Q: What does DFT-r2SCAN give for ordered In$_{0.75}$Al$_{0.25}$N (Cm) (remark: signs depend on the cell's orientation)?
A: The ions' part of the Pockels coefficient (r21) is -0.95 pm/V, the ions' part of the Pockels coefficient (r33) is -0.39 pm/V, the ions' part of the Pockels coefficient (r23) is -0.48 pm/V, the ions' part of the Pockels coefficient (r62) is -0.56 pm/V, the ions' part of the Pockels coefficient (r13) is 1.09 pm/V and the ions' part of the Pockels coefficient (r42) is -0.35 pm/V.